{"compound": "TiPtPd2 intermetallic", "space_group": "Cmcm, no. 63", "method": "r2SCAN", "volume [Å³/atom]": 14.9}
{"compound": "W2NiAl3 intermetallic", "space_group": "R-3m, no. 166", "method": "r2SCAN+rVV10", "volume [Å³/atom]": 13.5}
{"compound": "Ba2LaTaO6 (barium lanthanum tantalum oxide)", "space_group": "R-3, no. 148", "system": "under biaxial strain of -2% in the (0001) plane", "method": "r2SCAN+D3(BJ)-ATM", "volume [Å³/atom]": 15.8}
{"compound": "Ti2Zr2BiSb (titanium zirconium bismuth antimonide)", "space_group": "Cmcm, no. 63", "method": "HSEsol", "volume [Å³/atom]": 20.7}